Simulation summary

a-Si3N4 slab terminated by NH2 (4.3 nm⁻²) and NH (4.3 nm⁻²), reaction N-H* + MoO2Cl2 → N-MoO2Cl* + HCl at a full inhibitor layer of benzoic acid (bound by PhCOOH + NH2* → C7H5O2* + NH3; 4.3 per nm²), 1.16 nm² cell, gas at 10 Pa; transition-state theory on r²SCAN+rVV10 (remark: not checked against measurements; an unconfirmed saddle; its edge-sharing tetrahedra may be unusually reactive; one patch of a glass that a learned potential made; the slab has a lower form; with estimated vibrations); log10 of the net turnover frequency in s⁻¹ at 250 °C, neglecting competing reactions -19.4; log10 of the net turnover frequency in s⁻¹ at 400 °C, neglecting competing reactions -15.2; log10 of the net turnover frequency in s⁻¹ at 550 °C, neglecting competing reactions -12.4
amorphous TiO2 surface with an OH density of 4.1 nm⁻², reaction O-H* + MoCl5 → O-MoCl4* + HCl at a full inhibitor layer of bis(dimethylamino)dimethylsilane (bound by SiMe2(NMe2)2 + H* → SiC4H12N* + C2H7N; 2.0 per nm²), less one molecule per cell,, 1.46 nm² cell; rev-vdW-DF2//r²SCAN+rVV10 (remark: not checked against measurements; one patch of a glass that a learned potential made); ΔETS (vs. separated reactants) -0.36 eV; activation energy Ea referenced to the adsorbed state 0.90 eV; ΔE‡ shift of the TS level by the inhibitor (inhibited − uninhibited, best site on each) 0.35 eV; energy change of reaction from isolated reactants to adsorbed products -1.18 eV; overall reaction energy, separated reactants to separated products -0.82 eV